AlGaN2 [P3m1], +2.4% uniaxial strain along [11-20] by DFT-HSE06 -> calculated band gap Eg 3.64 eV
CrNa3O8 [I-42m] by DFT-HSE06 -> calculated band gap Eg 3.74 eV